DFT results

monoclinic La2AgAu (space group P21/m, no. 11) by r2SCAN meta-GGA => average La Bader charge 1.38 e, average Ag Bader charge -1.18 e, average Au Bader charge -1.57 e
monoclinic CaAu3InAl (space group C2/c, no. 15) by r2SCAN meta-GGA => average Ca Bader charge 1.45 e, average Au Bader charge -1.30 e, average In Bader charge 0.56 e, average Al Bader charge 1.89 e
monoclinic Sr6Pt2N (space group P21/c, no. 14) by r2SCAN meta-GGA => average Sr Bader charge 1.16 e, average Pt Bader charge -2.48 e, average N Bader charge -2.00 e
ZrZnIn (space group Amm2) by r2SCAN meta-GGA => average Zr Bader charge 1.11 e, average Zn Bader charge -0.53 e, average In Bader charge -0.58 e
Mn2HfSnO6 (space group R3) by r2SCAN+U => average Mn Bader charge 1.52 e, average Hf Bader charge 2.71 e, average Sn Bader charge 2.58 e, average O Bader charge -1.39 e
monoclinic sodium hexachlorotitanate(III) (space group P21/c, no. 14) by r2SCAN+U => average Na Bader charge 0.89 e, average Ti Bader charge 1.95 e, average Cl Bader charge -0.77 e
LaNiZr2N4 (space group Cmcm) by r2SCAN meta-GGA => average La Bader charge 1.82 e, average Ni Bader charge 0.51 e, average Zr Bader charge 2.26 e, average N Bader charge -1.71 e
tetragonal LaCe2O4I (space group P4/mmm, no. 123) by r2SCAN+U => average La Bader charge 2.16 e, average Ce Bader charge 2.01 e, average O Bader charge -1.35 e, average I Bader charge -0.79 e
triclinic C2H7O2N3 (space group P-1, no. 2) by r2SCAN+rVV10 => average C Bader charge 0.33 e, average H Bader charge 0.25 e, average O Bader charge -0.63 e, average N Bader charge -0.39 e
rhombohedral CaYTe2 (space group R-3m, no. 166) by r2SCAN+rVV10 => average Ca Bader charge 1.41 e, average Y Bader charge 1.69 e, average Te Bader charge -1.55 e
orthorhombic RaLa3Ni2O8 (space group Amm2, no. 38) by r2SCAN+U => average Ra Bader charge 1.56 e, average La Bader charge 2.12 e, average Ni Bader charge 1.34 e, average O Bader charge -1.32 e
monoclinic Cs3TlNp2Se6 (space group C2/m, no. 12) by r2SCAN+rVV10 => average Cs Bader charge 0.78 e, average Tl Bader charge 0.51 e, average Np Bader charge 1.90 e, average Se Bader charge -1.11 e
monoclinic CuCoMnTe3 (space group P21/m, no. 11) by r2SCAN+rVV10 => average Cu Bader charge 0.15 e, average Co Bader charge 0.14 e, average Mn Bader charge 0.85 e, average Te Bader charge -0.38 e
tetragonal Sr2InAl (space group P4/mmm, no. 123) by r2SCAN meta-GGA => average Sr Bader charge 1.26 e, average In Bader charge -1.24 e, average Al Bader charge -1.28 e
orthorhombic Hf3Cu4Ge4 (space group Immm, no. 71) by r2SCAN meta-GGA => average Hf Bader charge 1.56 e, average Cu Bader charge -0.26 e, average Ge Bader charge -0.91 e
rhombohedral Ta2Mn3Os (space group R-3m, no. 166) by r2SCAN meta-GGA => average Ta Bader charge 0.93 e, average Mn Bader charge -0.02 e, average Os Bader charge -1.81 e
monoclinic CsTlCoCl4 (space group P21/m, no. 11) by r2SCAN+U+rVV10 => average Cs Bader charge 0.88 e, average Tl Bader charge 0.75 e, average Co Bader charge 1.19 e, average Cl Bader charge -0.71 e
rhombohedral Tl4Y3NpTe8 (space group R-3m, no. 166) by r2SCAN+rVV10 => average Tl Bader charge 0.50 e, average Y Bader charge 1.85 e, average Np Bader charge 1.65 e, average Te Bader charge -1.15 e
monoclinic BaAgSn2Se6 (space group C2/c, no. 15) by r2SCAN+rVV10 => average Ag Bader charge 0.41 e, average Ba Bader charge 1.52 e, average Sn Bader charge 1.30 e, average Se Bader charge -0.75 e
cubic CuZr4S8 (space group F-43m, no. 216) by r2SCAN meta-GGA => average Cu Bader charge 0.63 e, average Zr Bader charge 2.13 e, average S Bader charge -1.14 e
orthorhombic Y6Pd5Cu (space group Cmmm, no. 65) by r2SCAN meta-GGA => average Y Bader charge 1.63 e, average Pd Bader charge -1.70 e, average Cu Bader charge -1.28 e
tetragonal Ti3Sb (space group I4/mcm, no. 140) by r2SCAN meta-GGA => average Ti Bader charge 0.56 e, average Sb Bader charge -1.68 e
rhombohedral Na2BiPuO6 (space group R3, no. 146) by r2SCAN+U => average Na Bader charge 0.89 e, average Bi Bader charge 2.08 e, average Pu Bader charge 2.74 e, average O Bader charge -1.10 e
C15H11BrO3S (space group P-1) by r2SCAN+rVV10 => average C Bader charge 0.03 e, average H Bader charge 0.07 e, average O Bader charge -1.29 e, average S Bader charge 2.74 e, average Br Bader charge 0.03 e
hexagonal LuYO3 (space group P63/mmc, no. 194) by r2SCAN meta-GGA => average Lu Bader charge 2.14 e, average Y Bader charge 2.26 e, average O Bader charge -1.46 e
LaMgAl (space group P63/mmc) by r2SCAN meta-GGA => average La Bader charge 0.98 e, average Mg Bader charge 1.03 e, average Al Bader charge -2.01 e
1T-tantalum(IV) selenide by r2SCAN+rVV10 => average Ta Bader charge 1.71 e, average Se Bader charge -0.86 e
Sr2YF8 (space group P-1) by r2SCAN meta-GGA => average Sr Bader charge 1.73 e, average Y Bader charge 2.42 e, average F Bader charge -0.74 e
monoclinic CdPb2O2At2 (space group C2/m, no. 12) by r2SCAN+rVV10 => average Cd Bader charge 1.03 e, average Pb Bader charge 1.22 e, average O Bader charge -1.22 e, average At Bader charge -0.51 e
monoclinic HfNbS4 (space group C2/m, no. 12) by r2SCAN+rVV10 => average Hf Bader charge 2.15 e, average Nb Bader charge 1.90 e, average S Bader charge -1.01 e
tetragonal Ca4YS5 (space group I4/mmm, no. 139) by r2SCAN meta-GGA => average Ca Bader charge 1.49 e, average Y Bader charge 1.83 e, average S Bader charge -1.56 e
SrInP (space group Pnma) by r2SCAN+rVV10 => average Sr Bader charge 1.44 e, average In Bader charge 0.11 e, average P Bader charge -1.55 e